First-principles data

CrPd14Te (space group P4/mmm), neutral palladium vacancy (V_Pd) (site 4 of 5), 32-atom simulation cell, with respect to the elemental phases by r²SCAN -> formation energy 0.57 eV
In4PAsSb2 (space group P-4m2), neutral arsenic antisite on the phosphorus site (As_P), 32-atom simulation cell, with respect to the elemental phases by HSE06 (remark: doubtful: it includes the strain energy of another functional's geometry) -> formation energy -0.19 eV